Na3Co3MnO8 in R-3m | r²SCAN+U | hole mass (in the ab plane) 6.2 m_e | hole mass (along c) 5.4 m_e